First-principles data

[HSE06+D3(BJ)] Pt2S4Te2V [C2/m, No. 12], ultrathin sheet, layer count 2 (remark: doubtful: the cells may differ in a second way, such as a distortion that only some of them made, so their differences needn't come from the stated change): E_vac − EF = 5.1 eV
[GGA-PBEsol] B6Tb(111) slab [Pm-3m, No. 221], thickness t = 7.1 Å: E_vac − EF = 4.7 eV; vs experiment: B6Tb (Pm-3m): work function = 3.26 eV (thermionic)
[LDA] hexagonal CdS, Ir-on-Cd substitution (Ir_Cd), substituted fraction x = 1/18 (remark: doubtful: it includes the strain energy of another functional's geometry): substitution energy E_sub = 3.9 eV
[PET-OMat-S (machine-learned potential)] Ni4Pd [C2/m, No. 12]: bulk modulus K = 193 GPa
[MACE-MPA-0 (machine-learned potential)] Co3Cu [R-3m, No. 166]: atomic volume = 11 Å3/atom
[HSE] ordered Hg0.2Zn0.8S0.4Te0.6(11-20) slab [R3m, No. 160], thickness t = 6.2 Å: calculated band gap = 2.4 eV
[r²SCAN] Hf5SnSb2 [I4/mcm]: calculated band gap = 0.0 eV
[GW (G0W0@r²SCAN)] Br4K2Sn(100) slab [C2/m, No. 12], thickness t = 12.4 Å: calculated minimum vertical band gap = 5.353 eV
[GGA-PBEsol] Ga3Hf3Sb3Ti7 [P-62m, No. 189], neutral Ga on the Sb site (Ga_Sb), supercell of 32 atoms: N(E) within ~0.4 eV of EF = 0.757 states/eV per atom
[HISS] Ag3In3Zn [P63/mmc, No. 194]: calculated band gap = 0.0 eV
[optB88-vdW] Al4NiSc2Si2, thin (001)-oriented layer, film thickness ~9 Å, plane indexed on the ordered lattice, Mg replacing the outermost Sc atoms (remark: doubtful): N(E) within ~0.2 eV of EF = 0.268 states/eV per atom
[r²SCAN] Ge4Ni7Pd [Pm, No. 6], Fe-on-Ni substitution (Fe_Ni) (site 2 of 7), substituted fraction x = 1/14: substitution energy E_sub = 1.1 eV
[GGA-PBEsol] Cr3B2 [P4/mbm], (101) surface, 8.9 Å film: ⟨dNN⟩ = 1.992 angstrom, slab thickness between the outermost nuclei = 8.094 angstrom, separation of the closest pair of atoms = 1.739 angstrom
[MACE-MPA-0 (machine-learned potential)] Ti4Ge2SnPb [P2/m]: atomic volume = 19 Å3/atom
[HSE06+D3] STeW [Pmma, No. 51], ultrathin sheet, layer count 3: cleaving energy = 0.4 J m⁻²
[HISS+SOC] As4BeSn2Zn [I-4, No. 82]: calculated minimum vertical band gap = 1.347 eV